crystal & symmetry & case & theory & remark & result & expt. \\
\hline
CdGe$_2$SiP$_4$ & Fmm2, no. 42 & - & r2SCAN meta-GGA & - & density of states within about 0.2 eV of the Fermi level 0.077 states/eV per atom & - \\
MgBa$_2$H$_6$ & Fm$\bar{3}$m, no. 225 & - & r2SCAN+D3(BJ) & - & lowest optical phonon at the zone centre (negative if imaginary) 98.09 cm⁻¹; mean electronic relative permittivity 4.261; long-wavelength refractive index (mean over directions) 2.064; birefringence (extraordinary less ordinary index) 0.000 & - \\
OsHBr$_6$ & C2/m, no. 12 & - & DFT-LDA & doubtful: it includes the strain energy of another functional's geometry & formation energy -0.45 eV per atom & - \\
Al$_3$GaIn$_2$P$_6$ & P31m, no. 157 & - & r2SCAN+D3(BJ) & doubtful: it includes the strain energy of another functional's geometry & formation energy -0.55 eV per atom & - \\
Al$_2$La$_2$Se$_3$S & Pm, no. 6 & - & DFT (PBEsol) & doubtful & hole mass (harmonic mean over directions) 0.724 m_e & - \\
Pd$_2$Mg$_3$Sr & P6/mmm, no. 191 & - & HSE12 & - & computed band gap 0.00 eV & - \\
GaHgRhIr & F$\bar{4}$3m, no. 216 & - & DFT (PBEsol) & - & bulk modulus 209 GPa & - \\
Cu$_2$Nb & I4/mmm, no. 139 & - & r2SCAN meta-GGA & - & volume 13.7 Å³ per atom & - \\
CaClI & C2/m, no. 12 & +1.5% strain applied along the [001] axis & rVV10 & without LO-TO splitting & highest zone-center phonon 234 cm⁻¹ & - \\
C & R-3m & +2.4% shear strain between [1-100] and [0001] & GFN1-xTB (tight binding) & doubtful: the k-mesh, or the interpolation on it, may be too coarse; without LO-TO splitting & highest zone-center phonon 1516 cm⁻¹ & unstrained C (diamond, Fd-3m): highest zone-centre phonon 1332 cm⁻¹ (single crystal, Raman) \\
Sn$_2$Hf & Cmcm, no. 63 & biaxial ε$_∥$ = -1.5%, (001) plane & DFT (PBEsol) & - & lowest optical phonon at the zone centre (negative if imaginary) 60.46 cm⁻¹ & - \\
TiPtS2Se2 & P-3m1 & - & BEEF-vdW & doubtful: it relaxed to a cell whose proportions differ from the given one's by over 8% & bulk modulus 24 GPa & - \\
Mg2HgSn & Fm-3m & - & DFT-LDA & - & bulk modulus 54 GPa & - \\
Cd$_2$K$_2$F$_4$BrCl & I4mm, no. 107 & - & r2SCAN meta-GGA & - & lowest optical phonon at the zone centre (negative if imaginary) 60.26 cm⁻¹; mean electronic relative permittivity 2.457; long-wavelength refractive index (mean over directions) 1.567; birefringence (extraordinary less ordinary index) 0.076 & - \\
MnFeLaSi$_2$ & I$\bar{4}$m2, no. 119 & - & DFT (PBEsol) & - & density of states within about 0.2 eV of the Fermi level 0.639 states/eV per atom; spin polarisation near the Fermi level -14.97 %; largest spin moment on one atom 2.130 μB & - \\
MgCdZnO3 & P-3m1 & -2% uniaxial strain along [0001] & r2SCAN+D4 & - & volume 10.5 Å³ per atom & - \\